Computed values

Calculations on ZnGeN2 (P-6m2) with DFT-LDA (remark: doubtful: it includes the strain energy of another functional's geometry) yield an energy of formation of 0.5 eV per atom. With PBE+D3(BJ), we obtain for W4Se5Te3 (Cm) an energy of formation of -0.3 eV per atom. With DFT (PBE), we obtain for intermetallic Nb2Mo3Co3 (Amm2) an energy of formation of 0.2 eV per atom. Calculations on ThPd2Ge2 (thorium palladium germanide) (I4/mmm) with SevenNet-0 (machine-learned potential) yield an energy of formation of -0.8 eV per atom. Calculations on Mn4CoBi2 (I4/mcm) with DFT (PBE) yield an energy of formation of 0.2 eV per atom. With AM05, we obtain for intermetallic CaSnBi2 (P4/mmm) an energy of formation of -0.4 eV per atom. Calculations on WReS2Se2 (P3m1) with PBE+D3(BJ) yield an energy of formation of -0.5 eV per atom. With SevenNet-l3i5 (machine-learned potential), we obtain for Hf2TiC3 (hafnium titanium carbide) (P-3m1) an energy of formation of -0.9 eV per atom. With DFT (PBE), we obtain for LuPrSn6 (P4/mmm) an energy of formation of -0.5 eV per atom. With DFT (PBEsol), we obtain for Mg2YB6 (magnesium yttrium boride) (Cmmm) an energy of formation of -0.3 eV per atom. Calculations on BaSrTi2O6 (barium strontium titanium oxide) (Fm-3m) with PW91 (remark: doubtful: it includes the strain energy of another functional's geometry) yield an energy of formation of -3.4 eV per atom. Calculations on ZrPtSi (zirconium platinum silicide) (F-43m) with DFT (PBE) (remark: doubtful: it includes the strain energy of another functional's geometry) yield an energy of formation of -1.0 eV per atom. Calculations on ZrTi2MoN4 (zirconium titanium molybdenum nitride) (R3m) with PW91 (remark: doubtful: it includes the strain energy of another functional's geometry) yield an energy of formation of -1.6 eV per atom. Calculations on Bi3GaBr3 (bismuth gallium bromide) (Pm-3m) with PET-OMat-S (machine-learned potential) yield an energy of formation of -0.2 eV per atom. Calculations on Sb2Se8I (I422) with DFT (PBE) yield an energy of formation of 0.0 eV per atom. Calculations on InAlPAs (P3m1) with DFT (PBEsol) yield an energy of formation of -0.3 eV per atom. With SevenNet-l3i5 (machine-learned potential), we obtain for intermetallic Mn3Fe9Co4 (Pmmm) an energy of formation of 0.0 eV per atom. Calculations on HfPd4Te5Se5 (P3m1) with r2SCAN+rVV10 yield an energy of formation of -0.4 eV per atom. Calculations on In4TeSe2S (P3m1) with PBE+D3(BJ) yield an energy of formation of -0.4 eV per atom. Calculations on MnCuCo2Pt2Ni2 (P4/mmm) with DFT (PBE) yield an energy of formation of 0.0 eV per atom. With DFT (r2SCAN), we obtain for SnPtS3Se (Ima2) an energy of formation of -0.5 eV per atom. Calculations on InAlSb2 (indium aluminum antimonide) (Ima2) with DFT (PBEsol) yield an energy of formation of -0.1 eV per atom. With DFT (PBEsol), we obtain for TiSiO4 (C2) an energy of formation of -2.9 eV per atom. With AM05, we obtain for intermetallic VMnZn6 (P4/mmm) (remark: doubtful: it includes the strain energy of another functional's geometry) an energy of formation of 0.0 eV per atom.